Simulation summary

With GGA-PBEsol, we obtain for Fe2P-type Pd2Ge a net moment of 0.0 μB/atom.

Calculations on Li2EuGeS4 [I-42m] with r2SCAN0 (remark: in its own antiferromagnetic order) yield a net moment of 0.0 μB/atom.

With MS2, we obtain for CaMn2O4 marokite (remark: in its own antiferromagnetic order) a net moment of 0.0 μB/atom.

Calculations on magnetite (Fe3O4) [Fd-3m] with GGA-PBEsol yield a net moment of 0.6 μB/atom. Measurements on it find a saturation moment per atom of 0.586 μB (approximate).